Simulation summary

With r²SCAN, we obtain for monoclinic RuSi [P2₁/c] a Ru-site Vzz of 7.03 ×10²¹ V/m², an electric field gradient asymmetry η at the ruthenium nucleus of 0.43, a Ru quadrupolar coupling constant CQ (absolute value) of 78.2 MHz, a highest pure quadrupole resonance frequency of ruthenium of 22.7 MHz, a Si-site Vzz of 2.85 ×10²¹ V/m² and an electric field gradient asymmetry η at the silicon nucleus of 0.86.